Computed values

According to r²SCAN-D4//ωB97X-D3(BJ), the gas-phase ion-pair formation e⁻ + TeCl(OiPr) → TeCl⁻ + OiPr⁺ (rearranged) + e⁻ (remark: not checked against measurements) has a 0 K thermochemical threshold energy of 5.61 eV.